Calculated properties

| compound | space group | functional | formation energy from the elements [eV atom⁻¹] |
|---|---|---|---|
| WNb<sub>2</sub>Ta<sub>2</sub>Ge<sub>5</sub> | R-3m, #166 | PET-OMat-S (machine-learned potential) | 0.2 |
| Al<sub>4</sub>CuRu | P4/mmm, #123 | DFT-r2SCAN | -0.3 |